Task: estimate the DFT-r2SCAN result for Pt2WO5 (space group Pmma).
Answer: mass per unit volume 9.95 g/cc, decomposition energy ΔEd (compound minus competing phases) 244 meV per atom and cohesive energy per atom 5.36 eV/atom

Task: estimate the DFT-r2SCAN result for Pd₃Mn₂Zr (space group P3̄m1, no. 164).
Answer: mass per unit volume 9.11 g/cc, decomposition energy ΔEd (compound minus competing phases) 67 meV per atom, cohesive energy per atom 4.60 eV/atom and electronic density of states at the Fermi level N(EF) 0.30 per eV per atom

Q: What does DFT-r2SCAN give for ZrCaO (space group R3m, no. 160)?
A: The mass per unit volume is 4.73 g/cc, the decomposition energy ΔEd (compound minus competing phases) is 53 meV per atom, the cohesive energy per atom is 5.63 eV/atom and the electronic density of states at the Fermi level N(EF) is 0.27 per eV per atom.

Q: What does DFT-r2SCAN give for Sc8O11 (space group P212121) (no spin)?
A: The mass per unit volume is 3.73 g/cc and the cohesive energy per atom is 7.03 eV/atom.

Task: estimate the DFT-r2SCAN result for CuRhRaH₆ (space group P6₃/m, no. 176).
Answer: mass per unit volume 6.37 g/cc, decomposition energy ΔEd (compound minus competing phases) -5 meV per atom and cohesive energy per atom 3.12 eV/atom

Q: What does DFT-r2SCAN give for YSr₄CsAs₄ (space group P2/m, no. 10)?
A: The mass per unit volume is 3.96 g/cc, the decomposition energy ΔEd (compound minus competing phases) is 102 meV per atom and the cohesive energy per atom is 3.58 eV/atom.

Q: What does DFT-r2SCAN give for MnVC (space group Pmn2₁, no. 31)?
A: The mass per unit volume is 6.32 g/cc, the cohesive energy per atom is 5.45 eV/atom and the electronic density of states at the Fermi level N(EF) is 0.566 per eV per atom.

Q: What does DFT-r2SCAN give for Al₂BaGe (space group P4mm, no. 99)?
A: The mass per unit volume is 4.13 g/cc, the decomposition energy ΔEd (compound minus competing phases) is 167 meV per atom, the cohesive energy per atom is 3.56 eV/atom and the electronic density of states at the Fermi level N(EF) is 0.30 per eV per atom.

Task: estimate the DFT-r2SCAN result for bismuth(III) oxide (Bi₂O₃) (space group P6₃, no. 173).
Answer: mass per unit volume 7.03 g/cc, decomposition energy ΔEd (compound minus competing phases) 75 meV per atom and cohesive energy per atom 3.83 eV/atom
In the lab, Bi2O3 (P21/c) shows a cohesive energy of 1735.6 kJ/mol (298 K, standard enthalpy of atomisation). In the lab, Bi2O3 (phase not stated) shows a density of 9.044 g/cm³ (from fused basic nitrate).

Task: estimate the DFT-r2SCAN result for Ta2Au2Ge (space group P1).
Answer: mass per unit volume 15.90 g/cc, decomposition energy ΔEd (compound minus competing phases) 78 meV per atom, cohesive energy per atom 5.49 eV/atom and electronic density of states at the Fermi level N(EF) 0.39 per eV per atom

Task: estimate the r²SCAN+rVV10 result for MgSb₅ (space group P3̄m1, no. 164).
Answer: mass per unit volume 6.26 g/cc, decomposition energy ΔEd (compound minus competing phases) 120 meV per atom, cohesive energy per atom 2.65 eV/atom and electronic density of states at the Fermi level N(EF) 0.40 per eV per atom

Task: estimate the DFT-r2SCAN result for niobium sesquioxide (Nb₂O₃) (space group P4, no. 75).
Answer: mass per unit volume 6.38 g/cc, cohesive energy per atom 6.78 eV/atom and electronic density of states at the Fermi level N(EF) 0.276 per eV per atom

Q: What does DFT-r2SCAN give for ZrLa₃N₄ (space group I4₁/acd, no. 142)?
A: The mass per unit volume is 7.08 g/cc, the decomposition energy ΔEd (compound minus competing phases) is 24 meV per atom, the cohesive energy per atom is 6.20 eV/atom and the electronic density of states at the Fermi level N(EF) is 0.22 per eV per atom.

Q: What does r²SCAN+U give for AlCoCu₄Na₂Cs₄F₂₄ (space group P1, no. 1)?
A: The mass per unit volume is 4.24 g/cc and the decomposition energy ΔEd (compound minus competing phases) is -5 meV per atom.

Task: estimate the r²SCAN+rVV10 result for PtY₂Se₄ (space group P2₁/c, no. 14).
Answer: mass per unit volume 6.64 g/cc, decomposition energy ΔEd (compound minus competing phases) 208 meV per atom and cohesive energy per atom 5.13 eV/atom

Q: What does DFT-r2SCAN give for Fe₈Mn₄Y (space group Fmm2, no. 42)?
A: The mass per unit volume is 6.97 g/cc, the decomposition energy ΔEd (compound minus competing phases) is 64 meV per atom, the cohesive energy per atom is 4.16 eV/atom and the electronic density of states at the Fermi level N(EF) is 0.69 per eV per atom.